Simulation summary

When a free-standing 2D crystal of NbS8Sb2Ta is calculated with PET-MAD-S 1.6 (machine-learned potential) (remark: doubtful: the cell and its end members may not have kept one structure), the energy of mixing from SbNbS4 and SbTaS4 as such sheets is -0.762 meV/atom.